DFT results

## (0001) surface of ruthenium with every fcc hollow occupied by one hydrogen atom, surface Ru atom (bonded to 3 H and 9 Ru, and to Hf of the adsorbate; level with the adsorbate-free surface's top heavy atom) beside reacted Hf(OEt)4 (turned into C8H21HfO4 (with H from the slab, on Ru)), 0.63 nm⁻² coverage
r²SCAN+rVV10 results
remark: other products may be lower
shortest bond length Ru-H: 1.89 Å
longest bond length Ru-H: 1.96 Å
shortest bond length Ru-Ru: 2.61 Å
longest bond length Ru-Ru: 2.72 Å
bond length Ru-Hf (to the adsorbate): 3.46 Å